Computed values

According to r²SCAN+D3(BJ), orthorhombic MgSn7O8 (space group Amm2) has an energy of formation of -1.6 eV/atom. According to rev-vdW-DF2, a cubic Pd2P(311) slab (space group Fm-3m) (d_slab = 8.5 Å) has a work function of 5.0 eV.